At the the RPA on a reaction (on r2SCAN's orbitals) level, spinel MgAl₂Se₄ (reaction: release_Se) shows a reaction energy ΔEr for liberating Se(s) at the RPA level of 1.78 eV per Se atom. At the r2SCAN+U level, La7Ti4OsO21 (space group P-3c1) shows a spin-spiral energy gain over the lowest collinear state of 2.9 meV per magnetic atom, a real-space periodicity of the spiral magnetic order of 8 Å, an angular deviation δθ from collinearity for the nearest twisted spin pair in the magnetic spiral of 60 degrees and a twist rate of the spin spiral of 430 ° per nm. At the r²SCAN level, trigonal Fe₆CoRhPt(112̄0) surface (space group P3̄m1) shows a γ_surf of 2.29 J/m2. According to r²SCAN, tetragonal ZrTi₂Co (space group P4/mmm) has a ΔHf of -0.14 eV atom⁻¹. At the r2SCAN+rVV10 level, monoclinic Sc₂Pd₅Bi₃ (space group C2/m) shows an average volume per atom of 19.8 A^3/atom. At the r²SCAN level, triclinic Li₂IrTeSe₅ (space group P1̄) shows a theoretical density of 6.17 g/cm3, a formation energy with respect to competing phases of 51 meV per atom, a cohesive energy per atom of 3.38 eV atom⁻¹ and a N(EF) of 0.49 per eV per atom. According to r2SCAN+rVV10, monoclinic ScIrSbTe₅ (space group C2/m) has a ΔHf of -0.55 eV atom⁻¹. At the r2SCAN+rVV10 level, monoclinic GaSnNO₄ (space group Pc) shows an average volume per atom of 12.1 A^3/atom. At the r²SCAN level, Mg6Pb2Si (space group Immm) shows a ΔHf of -0.17 eV atom⁻¹. At the DFT (HSE06) level, trirutile Ta₂VO₆ shows a HSE06 starting-point band gap for G0W0 of 1.55 eV. According to HSE06, monoclinic Na₂BeB₂O₅ (space group P2₁) has a theoretical Eg (direct) of 5.31 eV. According to r²SCAN, tetragonal MnFeGe₂ (space group P4/mmm) has an average volume per atom of 14.2 A^3/atom. At the r²SCAN level, tetragonal TiRh₄Al₃(102) surface (space group P4/mmm) shows a γ_surf of 2.18 J/m2. At the r2SCAN+rVV10 level, orthorhombic BiRuTaO₇ (space group Pnma) shows a theoretical bandgap energy of 0.55 eV. According to r²SCAN, ZrNb2Fe5 (space group P63mc) has a magnetic moment per atom of 1.25 μ_B/atom. According to r²SCAN, cubic FeNi₂Zn(111) surface (space group Fm3̄m) has a work function φ of 4.50 eV. According to r²SCAN, monoclinic Sr₃PtN₂S₂ (space group Cm) has a theoretical density of 4.43 g/cm3, a formation energy with respect to competing phases of 95 meV per atom, a cohesive energy per atom of 4.77 eV atom⁻¹ and a N(EF) of 0.07 per eV per atom. At the r2SCAN+U level, Ni2FeF7 (space group C2/c) shows a theoretical density of 4.49 g/cm3 and a formation energy with respect to competing phases of 28 meV per atom. At the r²SCAN level, TcO3 (space group P6/mmm) shows a ΔHf of -1.41 eV atom⁻¹. At the r2SCAN+U level, monoclinic FrFe₂Cl₇ (space group C2/m) shows a ΔHf of -1.31 eV atom⁻¹. At the r2SCAN+rVV10 level, triclinic ordered MoTe₀.₅S₃.₅ (space group P1) shows a ΔHf of -0.54 eV atom⁻¹. According to r2SCAN+U, sillenite Bi₂₅FeO₄₀ (space group P23) has a theoretical density of 9.12 g/cm3 and a formation energy with respect to competing phases of 12 meV per atom. At the r2SCAN+rVV10 level, CuCdSbSe3 (space group Cc) shows an average volume per atom of 24.7 A^3/atom. According to r2SCAN+rVV10, cubic Ag₂TiSnO₆ (space group Pn3̄) has a ΔHf of -1.63 eV atom⁻¹.